At the transition-state theory on r2SCAN+rVV10 level, the reaction O-MoCl4* + H2O2 → O-MoCl3(OOH)* + HCl (co-reactant's ligand exchange; following O-H* + MoCl5 → O-MoCl4* + HCl; the grafted Mo is bonded to one O of the surface) on α-cristobalite SiO2(101) surface with a single-silanol density of 4.9 nm⁻² (in-plane supercell area 1.63 nm²) (remark: this method missed its lab check on barriers; a lower path may exist; the products lie above the transition state; the saddle may be that of another motion) shows a log₁₀ of the rate of crossing the barrier from the gas, per free site, in s⁻¹, at p = 1 Torr and T = 200 °C of 4.9, a log₁₀ of the rate of crossing the barrier from the gas, per free site, in s⁻¹, at p = 1 Torr and T = 300 °C of 4.3, a log₁₀ of the rate of crossing the barrier from the gas, per free site, in s⁻¹, at p = 1 Torr and T = 400 °C of 3.9, a log10(k/s⁻¹) from the adsorbed state at 100 °C of 3.6, a log10(k/s⁻¹) from the adsorbed state at 200 °C of 5.8 and a log10(k/s⁻¹) from the adsorbed state at 300 °C of 7.2.

At the transition-state theory on rev-vdW-DF2//r2SCAN+rVV10 level, the etch step (*N)SiF3 + Cl(g) → *N• + SiClF3(g) (Cl• breaking the last Si-N back bond, from the Si side; once the site has reacted with 2 HF) on β-Si3N4(0001) (θ_F = 6.0 nm⁻², θ_NH = 6.0 nm⁻²) (1.50 nm² slab cell) (remark: r2SCAN+rVV10 missed its lab check on barriers; semilocal DFT tends to lower or remove radicals' barriers; without the halogen atom's spin-orbit coupling) shows a log10 of the rate per vacant site in s⁻¹ for barrier crossing from the gas phase, 1 Torr and 250 °C of 4.8 and a log10 of the rate per vacant site in s⁻¹ for barrier crossing from the gas phase, 1 Torr and 600 °C of 4.4.

According to transition-state theory on HSE06-D3(BJ)//r2SCAN+rVV10 with a ωB97M-V cluster correction, the reaction SiHCl3(g) → SiHCl2* + Cl* (dissociative adsorption; SiHCl2 goes to the Ge atom and Cl to the Sn atom) at the two atoms of one dimer (bare Ge and bare Sn) on H/Ge(001)-(2×1), H-covered everywhere but the reaction site (in-plane supercell area 2.56 nm²) (remark: r2SCAN+rVV10 missed its lab check on barriers) has a log₁₀ of the rate of crossing the barrier from the gas, per free site, in s⁻¹, at p = 1 Torr and T = 300 °C of -1.0, a log₁₀ of the rate of crossing the barrier from the gas, per free site, in s⁻¹, at p = 1 Torr and T = 400 °C of -0.7, a log₁₀ of the rate of crossing the barrier from the gas, per free site, in s⁻¹, at p = 1 Torr and T = 500 °C of -0.5, a log10(k/s⁻¹) from the adsorbed state at 300 °C of 5.2, a log10(k/s⁻¹) from the adsorbed state at 400 °C of 6.1 and a log10(k/s⁻¹) from the adsorbed state at 500 °C of 6.8.

At the transition-state theory on rev-vdW-DF2//r2SCAN+rVV10 level, the etch step I2(g) → I (on a further Si) + I (on a further Si), with the surface's Si-Si parted, and Si-H formed (the first reaction of I2 near the Si-Si back bond of (*Si)(*SiH)2SiI) on Si(110) surface with each topmost Si atom bonded to one H atom (A_cell = 1.25 nm²) (remark: r2SCAN+rVV10 missed its lab check on barriers; a lower path may exist; another bond may react more easily) shows a base-10 logarithm of the reaction rate in s⁻¹ per unoccupied site, starting from the gaseous reactant at 1 Torr and 25 °C of -13.1, a base-10 logarithm of the reaction rate in s⁻¹ per unoccupied site, starting from the gaseous reactant at 1 Torr and 250 °C of -6.9, a base-10 logarithm of the reaction rate in s⁻¹ per unoccupied site, starting from the gaseous reactant at 1 Torr and 600 °C of -3.4, a log10(k/s⁻¹) for barrier crossing from the adsorbed state at 25 °C of -10.1, a log10(k/s⁻¹) for barrier crossing from the adsorbed state at 250 °C of -0.6 and a log10(k/s⁻¹) for barrier crossing from the adsorbed state at 600 °C of 4.5.

According to transition-state theory on ωB97M-V//r2SCAN+rVV10, the reaction H2S → SH* + H* (dissociative adsorption) on GaAs(110) surface without adsorbates (in-plane supercell area 1.35 nm²) (remark: r2SCAN+rVV10 missed its lab check on barriers) has a log₁₀ of the rate of crossing the barrier from the gas, per free site, in s⁻¹, at p = 1 Torr and T = 100 °C of -3.5, a log₁₀ of the rate of crossing the barrier from the gas, per free site, in s⁻¹, at p = 1 Torr and T = 200 °C of -2.3, a log₁₀ of the rate of crossing the barrier from the gas, per free site, in s⁻¹, at p = 1 Torr and T = 300 °C of -1.5, a log₁₀ of the rate of crossing the barrier from the gas, per free site, in s⁻¹, at p = 1 Torr and T = 400 °C of -1.0, a log10(k/s⁻¹) from the adsorbed state at 100 °C of -2.1 and a log10(k/s⁻¹) from the adsorbed state at 200 °C of 1.0.

At the transition-state theory on RPBE//r2SCAN+rVV10 level, the etch step (*Ge)2(*SiH)Ge• + CCl4(g) → (*Ge)2(*SiH)GeCl + CCl3(g) (the dangling bond taking Cl from CCl4) on hydrogen-passivated Si0.5Ge0.5(100)-2×1 surface with a single H bonded to every dimer atom (A_cell = 1.22 nm²) (remark: r2SCAN+rVV10 missed its lab check on barriers; one random arrangement of the alloy; semilocal DFT tends to lower or remove radicals' barriers) shows a base-10 logarithm of the reaction rate in s⁻¹ per unoccupied site, starting from the gaseous reactant at 1 Torr and 25 °C of -1.2, a base-10 logarithm of the reaction rate in s⁻¹ per unoccupied site, starting from the gaseous reactant at 1 Torr and 250 °C of 0.3 and a base-10 logarithm of the reaction rate in s⁻¹ per unoccupied site, starting from the gaseous reactant at 1 Torr and 600 °C of 1.3.

At the transition-state theory on r2SCAN+rVV10 level, the etch step (*Ge)GeHF2 + HF(g) → *GeH + GeHF3(g) (HF breaking the last Ge-Ge back bond) on Ge(111), with one H on each top Ge atom (1.25 nm² cell) (remark: this method missed its lab check on barriers) shows a base-10 logarithm of the reaction rate in s⁻¹ per unoccupied site, starting from the gaseous reactant at 1 Torr and 25 °C of -18.9, a base-10 logarithm of the reaction rate in s⁻¹ per unoccupied site, starting from the gaseous reactant at 1 Torr and 250 °C of -9.4, a base-10 logarithm of the reaction rate in s⁻¹ per unoccupied site, starting from the gaseous reactant at 1 Torr and 600 °C of -4.3, a log10(k/s⁻¹) for barrier crossing from the adsorbed state at 25 °C of -15.4, a log10(k/s⁻¹) for barrier crossing from the adsorbed state at 250 °C of -3.6 and a log10(k/s⁻¹) for barrier crossing from the adsorbed state at 600 °C of 2.8.

According to transition-state theory on HSE06-D3(BJ)//r2SCAN+rVV10, the reaction C2H2(g) → C2H2* (addition to dangling bonds; one C atom bonds to the bare site) at a bare C atom on diamond(001)-2×1, otherwise covered with H (neighbouring C atom carrying H, lateral cell area 1.01 nm²) (remark: r2SCAN+rVV10 missed its lab check on barriers) has a log₁₀ of the rate of crossing the barrier from the gas, per free site, in s⁻¹, at p = 1 Torr and T = 700 °C of 3.1, a log₁₀ of the rate of crossing the barrier from the gas, per free site, in s⁻¹, at p = 1 Torr and T = 900 °C of 3.2 and a log₁₀ of the rate of crossing the barrier from the gas, per free site, in s⁻¹, at p = 1 Torr and T = 1100 °C of 3.3.

According to transition-state theory on HSE06-D3(BJ)//r2SCAN+rVV10, the reaction H2(g) + CH3* → H* + CH4(g) (exchange with a surface group; the molecule's H atom bonds to the surface group's C atom, and the rest of the molecule stays on the surface) at a surface In atom on otherwise clean InAs(110) surface (neighbouring As atom carrying H, lateral cell area 1.57 nm²) (remark: not checked against measurements) has a log₁₀ of the rate of crossing the barrier from the gas, per free site, in s⁻¹, at p = 1 Torr and T = 400 °C of -6.1, a log₁₀ of the rate of crossing the barrier from the gas, per free site, in s⁻¹, at p = 1 Torr and T = 550 °C of -4.4 and a log₁₀ of the rate of crossing the barrier from the gas, per free site, in s⁻¹, at p = 1 Torr and T = 700 °C of -3.2.

At the transition-state theory on RPBE//r2SCAN+rVV10 level, the ligand transfer Cl* + Hhfac → hfac* + HCl, which hands hfac to a top La atom (originally bonded to 8 Cl) on LaCl3 (10-10) surface (1.96 nm² slab cell) (remark: r2SCAN+rVV10 missed its lab check on barriers) shows a log10 of the rate per vacant site in s⁻¹ for barrier crossing from the gas phase, 1 Torr and 150 °C of -8.2, a log10 of the rate per vacant site in s⁻¹ for barrier crossing from the gas phase, 1 Torr and 250 °C of -6.6 and a log10 of the rate per vacant site in s⁻¹ for barrier crossing from the gas phase, 1 Torr and 350 °C of -5.5.

At the transition-state theory on rev-vdW-DF2//r2SCAN+rVV10 level, the reaction AsH3(g) → AsH2* + H* (dissociative adsorption; AsH2 goes to the Al atom and H to the N atom) at two bonded surface atoms (bare Al and bare N) on clean AlN(11-20) (1.07 nm² cell) (remark: r2SCAN+rVV10 missed its lab check on barriers; a higher saddle may lie on the way) shows a base-10 logarithm of the forward reaction rate (s⁻¹ per vacant site) for the gaseous reactant at 1 Torr and 1100 °C of 2.3, a base-10 logarithm of the forward reaction rate (s⁻¹ per vacant site) for the gaseous reactant at 1 Torr and 1350 °C of 2.5, a base-10 logarithm of the forward reaction rate (s⁻¹ per vacant site) for the gaseous reactant at 1 Torr and 1600 °C of 2.7, a log10(k/s⁻¹) from the adsorbed state at 1100 °C of 9.9, a log10(k/s⁻¹) from the adsorbed state at 1350 °C of 10.4 and a log10(k/s⁻¹) from the adsorbed state at 1600 °C of 10.7.

According to transition-state theory on RPBE//r2SCAN+rVV10, the reaction AsH3(g) + CH3* → AsH2* + CH4(g) (exchange with a surface group; the molecule's H atom bonds to the surface group's C atom, and the rest of the molecule stays on the surface) at a surface Ga atom on otherwise clean mixed-dimer GaP(001)-(2×4) surface (neighbouring P atom carrying H, lateral cell area 2.36 nm²) (remark: not checked against measurements; the barrier may be largely the molecule's release from another site) has a log₁₀ of the rate of crossing the barrier from the gas, per free site, in s⁻¹, at p = 1 Torr and T = 400 °C of -11.7, a log₁₀ of the rate of crossing the barrier from the gas, per free site, in s⁻¹, at p = 1 Torr and T = 550 °C of -9.2 and a log₁₀ of the rate of crossing the barrier from the gas, per free site, in s⁻¹, at p = 1 Torr and T = 700 °C of -7.4.